First-principles data

According to DFT (PBEsol), Ni5Pd3 (#6) (ε_biax = -2.4% in the (001) plane) has a longest distance from Pd to its first shell of neighbours of 2.824 Å and a strain normal to the (001) plane of 2.192 %. According to r2SCAN meta-GGA, Sn8AuPd (#21) (ε_biax = -0.75% in the (001) plane) has a longest distance from Pd to its first shell of neighbours of 2.811 Å and a strain normal to the (001) plane of 0.558 %. According to DFT (PBEsol), NiPdSi2 (#11) (ε_biax = +1.5% in the (001) plane) has a longest distance from Pd to its first shell of neighbours of 2.821 Å and a strain normal to the (001) plane of -1.576 %. According to DFT (PBEsol), NiPdCoFe3 (#38) has a longest distance from Pd to its first shell of neighbours of 2.595 Å.